First-principles data

HSE06 on r²SCAN geometries predicts that a Ga atom (neighbours O at 1.95, 1.95, 1.96 and 1.99 Å; H at 1.69 Å; nearest metal Ga at 2.67 Å; 1.69 Å from the defect) at an O vacancy with one H 2.0 Å away (charge -1; as H on metal; the missing O was bonded to 2 Ga and 2 Zn; the metals nearest to the vacant site are Ga at 1.5 Å, Zn at 1.6 Å, Ga at 2.0 Å, Zn at 2.7 Å and Zn at 2.8 Å) in a-GaZnO (Ga:Zn = 2:1) (remark: such values missed their lab check; a learned potential made the glass; metals trap two of the electrons) has a ⁷¹Ga NMR quadrupolar coupling parameter C_Q of 18.4 MHz and a quadrupolar asymmetry parameter η_Q of 0.42.
HSE06 on r²SCAN geometries predicts that a Ga atom (bonded to 4 O; 3.84 Å from the defect) at interstitial H (charge +1; as a hydroxyl; nearest metals Ga at 2.4 Å, In at 2.6 Å, Ga at 2.7 Å, Ga at 2.9 Å and Ga at 3.0 Å) in a-InGaO (In:Ga = 1:5) (remark: such values missed their lab check; a learned potential made the glass) has a ⁷¹Ga NMR quadrupolar coupling parameter C_Q of 11.8 MHz.
LAK on r²SCAN geometries gives a Ga atom (bonded to 4 O; 3.28 Å from the defect) at an O vacancy (charge 0; the missing O was bonded to 3 Ga; nearest metals Ga at 1.6 Å, Ga at 1.7 Å, Ga at 2.3 Å, Ga at 3.2 Å and Ga at 3.3 Å) in amorphous Ga-Zn oxide (Ga:Zn = 5:1) (remark: such values missed their lab check; a learned potential made the glass; includes a lasting rearrangement of the glass) a ⁷¹Ga NMR quadrupolar coupling parameter C_Q of -20.1 MHz.